## CaTiO3 (perovskite, 8 f.u.) with W-for-Ti substitution (×1) and Ca vacancy (×1), most favorable arrangement found, cell and ions relaxed, space group P1, referred to pseudo-cubic axes a ≤ b ≤ c
DFT-LDA results
remark: not checked against measurements; the perovskite cell's tilts and polarity may come from its cation order; includes local shifts around the defects
average polar shift of Ti in the a direction: 0.027 Å
polar displacement parallel to b averaged over titanium sites: 0.022 Å
average polar displacement of Ti along c: 0.042 Å

## perovskite (SrTiO3)_8 containing 2 Sr-site Ba and 2 Ti-site Zr, disorder modeled by one SQS, zero external stress, Cc space group, a ≤ b ≤ c in pseudocubic notation
GGA-PBEsol results
remark: not checked against measurements; omits the quantum motion that keeps real SrTiO3 non-polar; includes local shifts around the defects
average polar shift of Ti in the a direction: 0.069 Å
polar displacement parallel to b averaged over titanium sites: 0.069 Å
average polar displacement of Ti along c: 0.142 Å

## perovskite BaTiO3, (001) film clamped to the lattice of LaNiO3, space group P4mm, pseudocubic axes a ≤ b
GGA-PBEsol results
remark: not checked against measurements
average polar shift of Ti in the a direction: 0.000 Å
polar displacement parallel to b averaged over titanium sites: 0.000 Å
average polar displacement of Ti along c: 0.352 Å

## perovskite (SrTiO3)_8 containing 2 Sr-site Na and 2 Ti-site Ta, one fully relaxed SQS supercell, Cm symmetry, a_pc ≤ b_pc ≤ c_pc
r2SCAN+rVV10 results
remark: not checked against measurements; omits the quantum motion that keeps real SrTiO3 non-polar; includes local shifts around the defects
average polar shift of Ti in the a direction: 0.086 Å
polar displacement parallel to b averaged over titanium sites: 0.062 Å
average polar displacement of Ti along c: 0.062 Å